Formula	Symmetry	Theory	Result
RhGe	No. 14	DFT-r2SCAN	mean Bader basin volume V_Bader of Rh 16.1 Å³; mean Bader basin volume V_Bader of Ge 13.1 Å³
Ca2SiN2	Cmce	DFT-r2SCAN	mean Bader basin volume V_Bader of Ca 12.4 Å³; mean Bader basin volume V_Bader of Si 14.0 Å³; mean Bader basin volume V_Bader of N 18.4 Å³
Ba2Zn3Ga	Fmmm	DFT-r2SCAN	mean Bader basin volume V_Bader of Ba 30.2 Å³; mean Bader basin volume V_Bader of Zn 26.8 Å³; mean Bader basin volume V_Bader of Ga 30.9 Å³
SrYO(BO3)	Pnma	DFT-r2SCAN	mean Bader basin volume V_Bader of Sr 16.8 Å³; mean Bader basin volume V_Bader of Y 12.6 Å³; mean Bader basin volume V_Bader of B 1.7 Å³; mean Bader basin volume V_Bader of O 16.2 Å³
PbCoSe2O8	No. 12	r²SCAN+U	mean Bader basin volume V_Bader of Pb 22.2 Å³; mean Bader basin volume V_Bader of Co 9.2 Å³; mean Bader basin volume V_Bader of Se 8.4 Å³; mean Bader basin volume V_Bader of O 15.3 Å³
KGeH3	P21/m	DFT-r2SCAN	mean Bader basin volume V_Bader of K 21.9 Å³; mean Bader basin volume V_Bader of Ge 25.4 Å³; mean Bader basin volume V_Bader of H 12.2 Å³
MgO	No. 72	DFT-r2SCAN	mean Bader basin volume V_Bader of Mg 4.8 Å³; mean Bader basin volume V_Bader of O 17.8 Å³
C6H12N2O8S3Zn	P21	r²SCAN+rVV10	mean Bader basin volume V_Bader of N 14.0 Å³; mean Bader basin volume V_Bader of H 2.9 Å³; mean Bader basin volume V_Bader of Zn 8.9 Å³; mean Bader basin volume V_Bader of C 7.3 Å³; mean Bader basin volume V_Bader of O 16.0 Å³; mean Bader basin volume V_Bader of S 22.3 Å³
OsCrPbO6	No. 149	DFT-r2SCAN	mean Bader basin volume V_Bader of Pb 20.7 Å³; mean Bader basin volume V_Bader of Cr 7.2 Å³; mean Bader basin volume V_Bader of Os 9.9 Å³; mean Bader basin volume V_Bader of O 13.4 Å³
MgAg5Cl12	No. 12	r²SCAN+rVV10	mean Bader basin volume V_Bader of Ag 16.5 Å³; mean Bader basin volume V_Bader of Mg 5.5 Å³; mean Bader basin volume V_Bader of Cl 27.4 Å³
C6H2N2S2	No. 2	r²SCAN+rVV10	mean Bader basin volume V_Bader of C 10.4 Å³; mean Bader basin volume V_Bader of H 5.3 Å³; mean Bader basin volume V_Bader of N 20.9 Å³; mean Bader basin volume V_Bader of S 22.5 Å³
ordered PbZr0.5Ti0.5O3	No. 99	DFT-r2SCAN	mean Bader basin volume V_Bader of Pb 20.4 Å³; mean Bader basin volume V_Bader of Zr 10.3 Å³; mean Bader basin volume V_Bader of Ti 7.1 Å³; mean Bader basin volume V_Bader of O 13.1 Å³
Hf2Co5ZnB2	P4/mbm	DFT-r2SCAN	mean Bader basin volume V_Bader of Hf 11.9 Å³; mean Bader basin volume V_Bader of Co 12.0 Å³; mean Bader basin volume V_Bader of Zn 12.4 Å³; mean Bader basin volume V_Bader of B 8.2 Å³
Ni13Ga3Ge6	P3121	DFT-r2SCAN	mean Bader basin volume V_Bader of Ni 11.1 Å³; mean Bader basin volume V_Bader of Ga 12.4 Å³; mean Bader basin volume V_Bader of Ge 13.7 Å³
RbLiThTe3	Cmcm	r²SCAN+rVV10	mean Bader basin volume V_Bader of Rb 29.7 Å³; mean Bader basin volume V_Bader of Li 3.9 Å³; mean Bader basin volume V_Bader of Th 24.0 Å³; mean Bader basin volume V_Bader of Te 51.5 Å³
TbScO3	Pnma	DFT-r2SCAN	mean Bader basin volume V_Bader of Tb 13.8 Å³; mean Bader basin volume V_Bader of Sc 8.1 Å³; mean Bader basin volume V_Bader of O 13.2 Å³
GaNbPt2	No. 194	DFT-r2SCAN	mean Bader basin volume V_Bader of Pt 19.9 Å³; mean Bader basin volume V_Bader of Nb 13.6 Å³; mean Bader basin volume V_Bader of Ga 12.2 Å³
Mn8Ca5Sr3O21	No. 1	r²SCAN+U	mean Bader basin volume V_Bader of Sr 15.8 Å³; mean Bader basin volume V_Bader of Ca 11.7 Å³; mean Bader basin volume V_Bader of Mn 8.7 Å³; mean Bader basin volume V_Bader of O 12.9 Å³
SbTe2Se6	No. 12	r²SCAN+rVV10	mean Bader basin volume V_Bader of Sb 20.2 Å³; mean Bader basin volume V_Bader of Te 21.9 Å³; mean Bader basin volume V_Bader of Se 30.4 Å³
KCsSiTe2Se	No. 12	r²SCAN+rVV10	mean Bader basin volume V_Bader of Cs 41.1 Å³; mean Bader basin volume V_Bader of K 23.8 Å³; mean Bader basin volume V_Bader of Si 13.7 Å³; mean Bader basin volume V_Bader of Te 51.7 Å³; mean Bader basin volume V_Bader of Se 48.0 Å³
niocalite NbCa7Si4O17F	-	DFT-r2SCAN	mean Bader basin volume V_Bader of Ca 12.0 Å³; mean Bader basin volume V_Bader of Nb 9.3 Å³; mean Bader basin volume V_Bader of Si 2.8 Å³; mean Bader basin volume V_Bader of O 16.1 Å³; mean Bader basin volume V_Bader of F 14.8 Å³
GaSbTe2	No. 166	r²SCAN+rVV10	mean Bader basin volume V_Bader of Ga 20.1 Å³; mean Bader basin volume V_Bader of Sb 26.3 Å³; mean Bader basin volume V_Bader of Te 34.4 Å³
FrMoF6	Immm	r²SCAN+U	mean Bader basin volume V_Bader of Fr 42.2 Å³; mean Bader basin volume V_Bader of Mo 8.9 Å³; mean Bader basin volume V_Bader of F 17.0 Å³
VSiO3	No. 15	r²SCAN+U	mean Bader basin volume V_Bader of V 9.9 Å³; mean Bader basin volume V_Bader of Si 2.8 Å³; mean Bader basin volume V_Bader of O 13.3 Å³